{"compound": "hexagonal lanthanum oxide", "space_group": "P-3m1, no. 164", "system": "Fe_La, charge 0, spin 5/2, about C3v symmetry, nucleus: La with 7 O at 2.33 to 2.74 Å, 3.36 Å from the atom with the most spin, mean of 3 alike", "method": "hybrid DFT (HSE06)", "remark": "hardly checked against measurements for such a metal; the isotropic part lacks core polarization", "lanthanum-139 principal hyperfine constant closest to zero [MHz]": 4.89, "intermediate-magnitude principal value of the HFC tensor A(¹³⁹La) [MHz]": 5.04, "largest-magnitude principal value of the ¹³⁹La hyperfine tensor [MHz]": 7.02}
{"compound": "monoclinic hafnium oxide", "space_group": "P21/c, no. 14", "system": "C_O-La_Hf, charge +2, spin 1/2, on the O site with 3 Hf at a mean 2.08 Å, about C1 symmetry, nucleus: La with 7 O at 2.23 to 2.90 Å, part of the defect, 3.22 Å from the atom with the most spin", "method": "hybrid DFT (HSE06)", "remark": "the isotropic part lacks core polarization", "lanthanum-139 principal hyperfine constant closest to zero [MHz]": 7.26, "intermediate-magnitude principal value of the HFC tensor A(¹³⁹La) [MHz]": 7.72, "largest-magnitude principal value of the ¹³⁹La hyperfine tensor [MHz]": 21.2}
{"compound": "monoclinic zirconia", "system": "La_Zr-Ti_Zr, charge 0, spin 1/2, about C1 symmetry, nucleus: La with 7 O at 2.24 to 2.50 Å, part of the defect, 4.49 Å from the atom with the most spin", "method": "hybrid DFT (HSE06)", "remark": "a lower, rearranged state exists; the isotropic part lacks core polarization", "lanthanum-139 principal hyperfine constant closest to zero [MHz]": 38.7, "intermediate-magnitude principal value of the HFC tensor A(¹³⁹La) [MHz]": 39.1, "largest-magnitude principal value of the ¹³⁹La hyperfine tensor [MHz]": 80.6}